Crystal; Symmetry; Case; Functional; Result; measured
BaFe2O4; C2; -; r2SCAN+U; "maximum local moment m_max 3.66 μB; Js 0.00 T; energetic preference for ferromagnetism over the lowest-lying alternative ordering -314 meV per magnetic atom"; BaFe2O4 (Cmc21): ordered moment 4.58 μB (for Fe)
Cu2WO4; C2/c; -; r2SCAN+rVV10; "crystallographic density Dx 7.25 g/cc; crystal binding energy relative to isolated atoms 5.52 eV per atom"; -
MgZnTe2; I-42d; -; HSEsol; ΔEf -0.8 eV per atom; -
TiMnGe; P-62m; -; DFT-r2SCAN; net magnetic moment μ 0.9 μB/atom; -
KNaMn2O4; P21/m; -; r2SCAN+U+rVV10; ΔEf -2.0 eV per atom; -
K2NaN; Fm-3m; -; DFT-r2SCAN; atomic volume 21 Å³ per atom; -
TiCu3; Pmmn; -; DFT-PBE; "crystallographic density Dx 7.60 g/cc; decomposition energy (negative if stable) 2 meV per atom; crystal binding energy relative to isolated atoms 4.07 eV per atom; total DOS at the Fermi energy 0.73 per eV per atom"; -
V2MoO8; P1; spin-unpolarized; r2SCAN+rVV10; crystallographic density Dx 3.80 g/cc; -
CdCl2; R-3m; -; vdW-DF3-opt2; crystallographic density Dx 4.12 g/cc; density 4.05 g/cm³ (hexagonal)
cubic K2PtBr6; Fm-3m; -; HSE06 with spin-orbit coupling; "Eg,dir − Eg (HSE06+SOC) 0.10 eV; Eg(HSE06) − Eg(HSE06+SOC) 0.04 eV"; -
NaLaHg2F8; I422; ion: F, by: vacancy; the learned potential PET-MAD (on structures that it relaxed and DFT didn't); "Em for F vacancy migration (ML potential) 0.17 eV; F vacancy migration barrier for 3D diffusion (machine-learning potential) 0.31 eV"; -
BiBO3; P6322; -; DFT-r2SCAN; calculated minimum vertical gap between the valence and conduction bands 3.59 eV; -
Li2MnAlH6; P-3m1; -; DFT-r2SCAN; atomic volume 9 Å³ per atom; -
Heusler Ru2TiSn; Fm-3m; -; r2SCANh; "calculated minimum vertical gap between the valence and conduction bands 0.68 eV; crystallographic density Dx 10.12 g/cc"; -
CoO2; Pa-3; -; r2SCAN+U; "crystallographic density Dx 5.32 g/cc; decomposition energy (negative if stable) 197 meV per atom"; -
PdPtAu2Zn4; P4/mmm; -; DFT-PBE; "crystallographic density Dx 12.99 g/cc; decomposition energy (negative if stable) 25 meV per atom; crystal binding energy relative to isolated atoms 2.84 eV per atom; total DOS at the Fermi energy 0.39 per eV per atom"; -
Sr2FeOsO6; P4/m; -; r2SCAN+U; "maximum local moment m_max 3.90 μB; Js 0.00 T; energetic preference for ferromagnetism over the lowest-lying alternative ordering -198 meV per magnetic atom"; -
AgCuZnF6; R-3; -; DFT-r2SCAN; calculated band gap 0.4 eV; -
Li2TcI6; C2/m; -; r2SCAN+rVV10; ΔEf -0.7 eV per atom; -
BaMg2Bi2; P-3m1; -; DFT-PBE; net magnetic moment μ 0.0 μB/atom; -
RbAg(CN)2; I4/mcm; -; DFT-HSE06; calculated minimum vertical gap between the valence and conduction bands 2.93 eV; -
La3Y2NiPb3; P63/mcm; -; DFT-PBE; "crystallographic density Dx 7.78 g/cc; decomposition energy (negative if stable) 52 meV per atom; crystal binding energy relative to isolated atoms 4.38 eV per atom; total DOS at the Fermi energy 1.13 per eV per atom"; -
Cs2NaIrF6; P-3m1; -; DD-r2SCANH with spin-orbit coupling; calculated band gap 7.8 eV; -
MgAl2ZrN4; R-3m; -; DFT-r2SCAN; atomic volume 11 Å³ per atom; -